Crystal  Space group  System  Functional  Remark  Result
amorphous-state AlF3  -  top Al atom (originally bonded to 5 F) carrying 1 hfac (the surface has 1 F fewer), 1.39 nm² surface cell  r²SCAN+rVV10  one site of one small amorphous model  Bader charge of the Al atom 2.64 e; total Bader charge on the ligands -0.86 e; Δz of the Al atom (positive outward) 0.07 Å; shortest surface bond of the Al atom 1.80 Å; residual coordination number of the Al atom to the surface 4
Al on Pt's site in a stack of monoclinic HfO2(010) between Pt(111) electrodes  -  electrode termination layer at interface 1, bonded to 1 O and 9 Pt atoms, sheet density 9.4×10¹³/cm²  HSE06  one site in one model; run without spin  Bader charge of the Al atom 2.25 e
fluorinated α-Al2O3(0001) with 10.2×10¹⁴ F/cm²  -  top Al atom (originally bonded to 3 F and 3 O) carrying 1 Br (the surface has 1 F fewer), 1.37 nm² cell of a rebuilt version of the surface  r²SCAN+rVV10  the starting site has a lower form; the surface has many rebuilt forms, and lower ones may exist  Bader charge of the Al atom 2.59 e; Δz of the Al atom (positive outward) 0.00 Å; shortest surface bond of the Al atom 1.89 Å; residual coordination number of the Al atom to the surface 4
Al on W's site in a stack of monoclinic HfO2(010) between W(110) electrodes  -  electrode termination layer at interface 1, bonded to 2 O and 8 W atoms, sheet density 9.4×10¹³/cm²  HSE06  one site in one model; includes another atom's leaving its site  Bader charge of the Al atom 1.55 e
1T-hafnium(IV) sulfide  -  Al_i  r²SCAN+rVV10  -  Q_Bader(Al), q = +3 2.39 e
As1 In4 P3  No. 215  Al_i, alloy with ordered site occupancies  r²SCAN+rVV10  -  Q_Bader(Al), q = +3 2.16 e; Q_Bader(Al), q = +2 1.90 e; Q_Bader(Al), q = +1 1.56 e
amorphous-state AlOF  -  top Al atom (originally bonded to 4 F and 2 O) carrying 2 acac (the surface has 2 F fewer), 1.39 nm² cell of a rebuilt version of the surface  r²SCAN+rVV10  a state may be metastable; one site of one small amorphous model  Bader charge of the Al atom 2.62 e; total Bader charge on the ligands -1.71 e; Δz of the Al atom (positive outward) 0.03 Å; shortest surface bond of the Al atom 1.81 Å; residual coordination number of the Al atom to the surface 4
Al in place of Ta in the a-Al2O3 stack between TaN(001) electrodes, with an added 4.8 O/nm²  -  electrode termination layer at interface 1, bonded to 5 N and 1 O atoms, sheet density 8.0×10¹³/cm²  HSE06  one site in one model  Bader charge of the Al atom 2.50 e
Al_W in W(110)/a-Al2O3/W(110) (O excess of 6.2 nm⁻²)  -  electrode termination layer at interface 1, bonded to 2 O and 6 W atoms, sheet density 8.8×10¹³/cm²  GGA-PBEsol  one site in one model  Bader charge of the Al atom 1.52 e
zinc-blende carborundum  -  Al_i  r²SCAN  -  Q_Bader(Al), q = +3 2.48 e; Q_Bader(Al), q = +2 2.47 e
Al on N's site in a stack of orthorhombic Hf0.5Zr0.5O2 between TiN(111) electrodes  -  in the electrode's outer plane at interface 1, at a site bonded to 6 Ti, 6.3×10¹³ per cm²  GGA-PBEsol  one site in one model; the defect moves or rebonds away from this site; includes another atom's leaving its site  Bader charge of the Al atom 0.60 e
clean GaN(11-20)  -  reaction Al (adatom) + Ga (top layer) → Al (top layer) + Ga (adatom) (incorporation of an adatom), 1.14 nm² cell  r²SCAN+rVV10  includes a rearrangement of the surface  Bader charge of the Al atom (as an adatom) 0.90 e; Bader charge of the Al atom (in the top layer) 2.44 e
Al on Ta's site in a stack of amorphous HfO2 between TaN(001) electrodes with 4.8 more O per nm²  -  in the electrode's outer plane at interface 1, at a site bonded to 5 N + 1 O, 8.0×10¹³ per cm²  GGA-PBEsol  one site in one model  Bader charge of the Al atom 2.46 e
2H-MoS2  P63/mmc  Al on Mo's site  r²SCAN+rVV10  this charge state isn't settled  Q_Bader(Al), q = 0 2.38 e; Q_Bader(Al), q = -1 2.38 e
bixbyite scandium sesquioxide  -  Al_i  r²SCAN  -  Q_Bader(Al), q = +3 2.54 e; Q_Bader(Al), q = +1 1.51 e; Q_Bader(Al), q = 0 1.50 e
zircon (ZrSiO4)  -  Al_Zr  r²SCAN  -  Q_Bader(Al), q = +1 2.62 e; Q_Bader(Al), q = -1 2.62 e
trigonal lithium metaniobate  -  Al_Nb  r²SCAN  this charge state isn't settled  Q_Bader(Al), q = +4 2.60 e; Q_Bader(Al), q = +3 2.59 e; Q_Bader(Al), q = +1 2.60 e; Q_Bader(Al), q = -2 2.60 e
Al on Ru's site in a stack of amorphous Al2O3 between Ru(0001) electrodes  -  in the electrode's outer plane at interface 1, at a site bonded to 1 O + 9 Ru, 10.5×10¹³ per cm²  HSE06  one site in one model; run without spin  Bader charge of the Al atom 2.09 e
Al on N's site in a stack of monoclinic HfO2(010) between TiN(001) electrodes with 7.5 more O per nm²  -  in the electrode's outer plane at interface 1, at a site bonded to 5 Ti, 9.4×10¹³ per cm²  GGA-PBEsol  one site in one model; the defect moves or rebonds away from this site; includes another atom's leaving its site  Bader charge of the Al atom 2.47 e
Pb2ZrTiO6 (lead zirconate titanate 50/50)  No. 160  Al_i  r²SCAN  -  Q_Bader(Al), q = +3 2.53 e; Q_Bader(Al), q = +1 2.48 e
Al in place of N in the a-Al2O3 stack between TiN(001) electrodes, with an added 5.2 O/nm²  -  site 2.1 Å from the electrode's outer plane (interface 1), 5 Ti neighbours, 8.6×10¹³ /cm²  LAK  one site in one model; the defect moves or rebonds away from this site; includes another atom's leaving its site  Bader charge of the Al atom 2.60 e
AlN(0001), with three F for every four top Al atoms  -  top Al atom (originally bonded to 3 N and 3 F) carrying 1 acac (the surface has 1 F fewer), 1.33 nm² surface cell  r²SCAN+rVV10  the polar slab has an unscreened field  Bader charge of the Al atom 2.53 e; total Bader charge on the ligands -0.82 e; Δz of the Al atom (positive outward) -0.13 Å; shortest surface bond of the Al atom 1.89 Å; residual coordination number of the Al atom to the surface 3
rhombohedral indium(II) selenide  -  Al_i  r²SCAN+rVV10  the guest may have taken a host atom's site  Q_Bader(Al), q = +1 1.98 e
InSb (indium monoantimonide)  -  Al_i  r²SCAN+rVV10  -  Q_Bader(Al), q = +1 0.79 e
m-hafnium(IV) oxide  -  Al_Hf  r²SCAN  -  Q_Bader(Al), q = +1 2.60 e; Q_Bader(Al), q = -1 2.59 e
Al in place of Ti in the a-SiO2 stack between TiN(001) electrodes, with an added 1.7 O/nm²  -  at interface 1 in the electrode's terminating plane, bound to 5 N, defect density 8.6×10¹³ per cm²  HSE06  one site in one model  Bader charge of the Al atom 2.50 e
Al on N's site in a stack of amorphous HfO2 and amorphous SiO2 between TiN(001) electrodes with 1.7 more O per nm²  -  2.3 Å from the electrode's outer plane at interface 1 (with the amorphous HfO2), at a site bonded to 5 Ti, 8.6×10¹³ per cm²  HSE06  one site in one model; the defect moves or rebonds away from this site; includes another atom's leaving its site  Bader charge of the Al atom 2.50 e
As2Se3 (diarsenic triselenide)  No. 12  Al_As, 4i site, CN = 6 (Se), mean d = 2.68 Å  r²SCAN+rVV10  this charge state isn't settled  Q_Bader(Al), q = -2 2.25 e
Al on N's site in a stack of monoclinic ZrO2(010) between TiN(001) electrodes with 5.5 more O per nm²  -  2.0 Å from the electrode's outer plane at interface 1, at a site bonded to 5 Ti, 9.2×10¹³ per cm²  LAK  one site in one model; the defect moves or rebonds away from this site; includes another atom's leaving its site  Bader charge of the Al atom 2.59 e
sinoite (disilicon dinitride oxide)  -  Al_i  r²SCAN  the guest may have taken a host atom's site  Q_Bader(Al), q = 0 2.55 e; Q_Bader(Al), q = -1 2.54 e
rhombohedral germanium(II) telluride  -  Al_i  r²SCAN+rVV10  the guest may have taken a host atom's site; this charge state isn't settled  Q_Bader(Al), q = -1 1.79 e
2H-tungsten(IV) sulfide  No. 194  Al_W  r²SCAN+rVV10  this charge state isn't settled  Q_Bader(Al), q = 0 2.38 e; Q_Bader(Al), q = -1 2.39 e